First-principles data

crystal  case  theory  remark  thermodynamically stable charge state with E_F at the valence band maximum of amorphous InGaZn4O7 [e]  stable defect charge for the Fermi level at the bottom of the conduction band of amorphous InGaZn4O7 [e]
O vacancy in the vicinity of the a-InGaZn4O7/a-Al2O3 interface  site in the amorphous InGaZn4O7 film, 3.8 Å off interface 2, bonds to 1 gallium, 1 indium and 1 zinc  HSE06  one site in one model; shallow levels aren't counted; the defect moves or rebonds away from this site; a nearby site is lower; a lower state of another sort isn't counted; a lower structure may be missing  2  0.00
O interstitial near the amorphous HfO2/amorphous InGaZn4O7 interface  charge-dependent bonding (+2: 2 Hf + 1 O, -2: 4 Hf), 1.9 Å within a-HfO2 from interface 1  r2SCAN  one site in one model; shallow levels aren't counted  1  -2